First-principles data

- a-InGaZnO₄, O atom (bonded to 1 In, 1 Ga and 1 Zn; 2.92 Å from the defect) at interstitial H (charge -1; as a hydroxyl; nearest metals Zn at 2.3 Å, Ga at 2.3 Å, Ga at 2.5 Å, Ga at 2.6 Å and Zn at 2.9 Å): r²SCAN (remark: such values missed their lab check; a learned potential made the glass; it may ionize in a larger cell; metals trap two of the electrons, and in HSE06 such forms are almost never as stable as charge +1) quadrupole coupling C_Q of ¹⁷O 4.45 MHz, field-gradient asymmetry η 0.38